Zn3WTi4 (space group P4/mmm, no. 123)
functional: DFT (LDA)
remark: doubtful: it includes the strain energy of another functional's geometry
ΔE_f: -0.18 eV/atom

TaGa2Al (space group I4/mmm)
functional: WC
D(E) averaged from about 0.2 eV below to about 0.2 eV above E_F: 0.194 states/eV per atom
mean Fermi velocity ⟨v_F⟩: 3.429 10⁵ m/s

Zn2PdBa (space group R-3m, no. 166)
functional: hybrid DFT (HSE06)
ΔE_f: -0.49 eV/atom

HfO2 (space group P42/nmc)
functional: HSE06+BSE
n at 589 nm including e–h interaction: 2.296
measured: HfO2 (phase not stated): refractive index = 1.95 (infrared)

In3Al5P6Bi2 (space group R3m, no. 160)
functional: r2SCAN-L
D(E) averaged from about 0.4 eV below to about 0.4 eV above E_F: 0.152 states/eV per atom

SnGaAu (space group F-43m, no. 216)
functional: WC
ΔE_f: -0.11 eV/atom

SnAgZn2Pd4 (space group P4/mmm, no. 123)
functional: r2SCAN+SOC
volume: 15.5 Å3/atom

BeZnSi2P4 (space group I-4)
functional: DD-PBE0+SOC
calculated energy gap: 1.86 eV

NiPdLaP2 (space group I-4m2, no. 119)
functional: DFT (LDA)
volume: 15.8 Å3/atom

Ni2Nb3 (space group I4/mmm, no. 139)
functional: hybrid DFT (HSE06)
calculated energy gap: 0.00 eV

MgZn3Zr4Rh4 (space group I4mm), -2.4% uniaxial strain along [001], other dimensions held
functional: HSE12s
D(E) averaged from about 0.4 eV below to about 0.4 eV above E_F: 0.466 states/eV per atom
strain energy per atom: 5.730 meV/atom
uniaxial tensile stress (negative in compression): -4.866 GPa

carbon (C) (space group Fd-3m, no. 227), [001]–[110] shear strain: +1.12%
functional: DFT (LDA)
static dielectric constant ε_0: 5.8
measured: unstrained C (diamond, Fd-3m): static permittivity = 5.5 (298 K)

AlGa2N2P (space group P3m1, no. 156), (11-20) plane strained biaxially by +1%
functional: hybrid DFT (HSE06)
calculated energy gap: 0.00 eV

RhLuF6 (space group R-3, no. 148)
functional: N12
remark: doubtful
electron effective mass: 2.13 m₀

Sn2BaTl2Te4 (space group C2/m, no. 12), under uniaxial strain of -3% in the [010] direction
functional: DFT-PBEsol
strain energy per atom: 3.996 meV/atom
uniaxial tensile stress (negative in compression): -1.259 GPa

Sc4AsSb2Bi (space group P2/m, no. 10), (001) plane strained biaxially by -1.2%
functional: DFT (r2SCAN)
volume: 24.3 Å3/atom

Al2Ti (space group Cmmm, no. 65)
functional: DFT-PBEsol
D(E) averaged from about 0.2 eV below to about 0.2 eV above E_F: 0.432 states/eV per atom

ZnV4GeC2 (space group P-6m2, no. 187)
functional: PET-OMAD-S (machine-learned potential)
minimum optical phonon frequency ω_min at the Γ point (imaginary modes negative): 98.84 1/cm

Cd2InTlF4Cl2 (space group I4mm, no. 107)
functional: HSEsol
remark: doubtful: it includes the strain energy of another functional's geometry
E_mix (ref. TlCdF2Cl and InCdF2Cl, both P4mm): 1.172 meV/atom

high-pressure orthorhombic iron tetraphosphide
functional: SevenNet-0 (machine-learned potential)
ΔE_f: -0.44 eV/atom

Ti2PbSrO6 (space group Pmm2, no. 25)
functional: MACE-MPA-0 (machine-learned potential)
Hill shear modulus: 49.80 GPa
Hill-averaged Young's modulus: 123.6 GPa
ν_VRH: 0.241
aggregate compressional wave velocity V_P: 4.820 km s⁻¹
transverse elastic wave velocity in the polycrystal: 2.815 km s⁻¹
θ_D from the mean sound velocity: 396.8 K

YCu2GeSi (space group I4mm)
functional: AM05
K_0: 125 GPa

RbAg3Te2 (space group P-3m1), -0.8% biaxial strain in the (0001) plane
functional: PBEsol+D3(BJ)+SOC
calculated energy gap: 1.35 eV

Pd2CoCr (space group P4/mmm, no. 123)
functional: DFT (r2SCAN)
largest atomic spin magnetic moment: 3.344 μ_B

1T-silicon ditelluride, under uniaxial strain of -1% in the [11-20] direction
functional: r2SCAN+D3(BJ)
D(E) averaged from about 0.2 eV below to about 0.2 eV above E_F: 0.392 states/eV per atom
mean Fermi velocity ⟨v_F⟩: 5.201 10⁵ m/s
strain energy per atom: 0.416 meV/atom
uniaxial tensile stress (negative in compression): -0.507 GPa

Sc2AgAsSe2 (space group I-4m2, no. 119)
functional: r2SCAN+SOC
electron effective mass: 1.16 m₀

NiMn3As (space group P-4m2, no. 115)
functional: hybrid DFT (HSE06)
ΔE_f: 0.19 eV/atom

La6As3PSe2 (space group C2, no. 5)
functional: SevenNet-0 (machine-learned potential)
volume: 28.9 Å3/atom

ordered Pd5Zn0.5Cd0.5 (space group C2/m, no. 12)
functional: HISS
volume: 15.1 Å3/atom

barium orthogermanate (Ba2GeO4) (space group Ama2, no. 40), fixed Sr2GeO4 cell
functional: hybrid DFT (HSE06)
calculated lowest direct bandgap: 5.665 eV

Cs2Rb2OBr2 (space group I4/mmm, no. 139)
functional: MACE-MPA-0 (machine-learned potential)
stiffness matrix element C44: 3.07 GPa
ν_VRH: 0.304
aggregate compressional wave velocity V_P: 2.449 km s⁻¹
transverse elastic wave velocity in the polycrystal: 1.300 km s⁻¹
θ_D from the mean sound velocity: 124.9 K

BiSbTe2Br2 (space group Pm, no. 6)
functional: HSE06+D3(BJ)
calculated energy gap: 1.34 eV